DFT results

When AgH4WNS4 (I-4) is calculated with DD-PBE0+SOC, the calculated smallest direct gap is 3.132 eV.

When In2Al2PAs3 (Cm) is calculated with hybrid DFT (HSE06), the calculated smallest direct gap is 1.656 eV.

When RaMgPH (P3m1) (-0.5% biaxial strain in the (0001) plane) is calculated with hybrid DFT (HSE06), the calculated smallest direct gap is 3.043 eV, the energy relative to the unstrained cell is 0.476 meV/atom and the mean in-plane stress, positive in tension is -0.600 GPa.

Experimentally, unstrained SiC (cubic, F-43m) has a smallest direct gap of 6.0 eV (300 K). When SiC (carborundum) (P3m1) (+3% axial strain in the [11-20] direction) is calculated with GLLB-SC, the calculated smallest direct gap is 3.928 eV.